Q: What does r²SCAN+U give for chromium tantalate (I4_1md) (at 300 K)?
A: The a-axis phonon thermal conductivity κph is 15 W/mK, the κL along b is 15 W/mK and the lattice part of the thermal conductivity along c is 17 W/mK.

Q: What does r²SCAN give for LiNi2P2 (I4/mmm) (remark: without LO-TO splitting)?
A: The highest phonon wavenumber at q = 0 (without LO–TO splitting) is 486 cm^-1.